First-principles data

1. C10H14B2Cl4N2O4Pt [P-1]: r²SCAN+rVV10 bulk modulus divided by modulus of rigidity 2.84, longitudinal acoustic velocity 3.27 km s⁻¹, shear sound velocity 1.60 km s⁻¹, average sound velocity 1.80 km s⁻¹, Debye characteristic temperature 240 K, κ_min 0.72 W/m-K
2. LaO2 [#2]: r²SCAN bulk modulus divided by modulus of rigidity 2.43, longitudinal acoustic velocity 5.28 km s⁻¹, shear sound velocity 2.72 km s⁻¹, average sound velocity 3.05 km s⁻¹, Debye characteristic temperature 357 K, κ_min 0.92 W/m-K
3. SnRhHf [#190]: r²SCAN (remark: metallic, and in good metals electrons carry most of the heat) bulk modulus divided by modulus of rigidity 2.25, longitudinal acoustic velocity 4.65 km s⁻¹, shear sound velocity 2.46 km s⁻¹, average sound velocity 2.75 km s⁻¹, Debye characteristic temperature 309 K, κ_min 0.76 W/m-K
4. GaZnCo2 [#139]: r²SCAN (remark: metallic, and in good metals electrons carry most of the heat) bulk modulus divided by modulus of rigidity 1.64, longitudinal acoustic velocity 5.38 km s⁻¹, shear sound velocity 3.12 km s⁻¹, average sound velocity 3.46 km s⁻¹, Debye characteristic temperature 453 K, κ_min 1.3 W/m-K
5. Al3ZnPd4 [#166]: r²SCAN (remark: metallic, and in good metals electrons carry most of the heat) bulk modulus divided by modulus of rigidity 3.21, longitudinal acoustic velocity 5.31 km s⁻¹, shear sound velocity 2.49 km s⁻¹, average sound velocity 2.81 km s⁻¹, Debye characteristic temperature 345 K, κ_min 0.98 W/m-K
6. MnY6Si2S14 [#143]: r²SCAN bulk modulus divided by modulus of rigidity 2.01, longitudinal acoustic velocity 5.62 km s⁻¹, shear sound velocity 3.07 km s⁻¹, average sound velocity 3.43 km s⁻¹, Debye characteristic temperature 371 K, κ_min 0.87 W/m-K
7. Al8Pd3Ca3 [#12]: r²SCAN (remark: metallic, and in good metals electrons carry most of the heat) bulk modulus divided by modulus of rigidity 1.78, longitudinal acoustic velocity 5.96 km s⁻¹, shear sound velocity 3.38 km s⁻¹, average sound velocity 3.75 km s⁻¹, Debye characteristic temperature 421 K, κ_min 1.0 W/m-K
8. CrHoB4 [#55]: r²SCAN (remark: metallic, and in good metals electrons carry most of the heat) bulk modulus divided by modulus of rigidity 0.97, longitudinal acoustic velocity 8.19 km s⁻¹, shear sound velocity 5.40 km s⁻¹, average sound velocity 5.91 km s⁻¹, Debye characteristic temperature 825 K, κ_min 2.3 W/m-K
9. Rh2GaSe4 [#227]: r²SCAN (remark: metallic, and in good metals electrons carry most of the heat) bulk modulus divided by modulus of rigidity 2.90, longitudinal acoustic velocity 4.18 km s⁻¹, shear sound velocity 2.03 km s⁻¹, average sound velocity 2.28 km s⁻¹, Debye characteristic temperature 245 K, κ_min 0.60 W/m-K
10. C18H54B2P2Si4 [#2]: r²SCAN+rVV10 bulk modulus divided by modulus of rigidity 1.74, longitudinal acoustic velocity 3.83 km s⁻¹, shear sound velocity 2.18 km s⁻¹, average sound velocity 2.43 km s⁻¹, Debye characteristic temperature 351 K, κ_min 1.1 W/m-K
11. ordered Hf0.5Zr0.5Zn3 [#187]: r²SCAN (remark: metallic, and in good metals electrons carry most of the heat) bulk modulus divided by modulus of rigidity 3.72, longitudinal acoustic velocity 4.24 km s⁻¹, shear sound velocity 1.89 km s⁻¹, average sound velocity 2.13 km s⁻¹, Debye characteristic temperature 253 K, κ_min 0.71 W/m-K
12. PtMoV2 [#123]: r²SCAN (remark: metallic, and in good metals electrons carry most of the heat) bulk modulus divided by modulus of rigidity 2.56, longitudinal acoustic velocity 5.37 km s⁻¹, shear sound velocity 2.72 km s⁻¹, average sound velocity 3.05 km s⁻¹, Debye characteristic temperature 373 K, κ_min 1.0 W/m-K
13. CuZn2Al [Pmmn]: r²SCAN (remark: metallic, and in good metals electrons carry most of the heat) bulk modulus divided by modulus of rigidity 1.91, longitudinal acoustic velocity 5.19 km s⁻¹, shear sound velocity 2.88 km s⁻¹, average sound velocity 3.21 km s⁻¹, Debye characteristic temperature 401 K, κ_min 1.1 W/m-K
14. RhSc4 [#87]: r²SCAN (remark: metallic, and in good metals electrons carry most of the heat) bulk modulus divided by modulus of rigidity 2.69, longitudinal acoustic velocity 4.89 km s⁻¹, shear sound velocity 2.44 km s⁻¹, average sound velocity 2.74 km s⁻¹, Debye characteristic temperature 292 K, κ_min 0.70 W/m-K
15. V2Ni9Sb [P4/mmm]: r²SCAN (remark: metallic, and in good metals electrons carry most of the heat) bulk modulus divided by modulus of rigidity 2.45, longitudinal acoustic velocity 5.99 km s⁻¹, shear sound velocity 3.08 km s⁻¹, average sound velocity 3.45 km s⁻¹, Debye characteristic temperature 455 K, κ_min 1.3 W/m-K
16. GaAg2BaF8 [#2]: r²SCAN bulk modulus divided by modulus of rigidity 3.29, longitudinal acoustic velocity 3.42 km s⁻¹, shear sound velocity 1.59 km s⁻¹, average sound velocity 1.79 km s⁻¹, Debye characteristic temperature 216 K, κ_min 0.60 W/m-K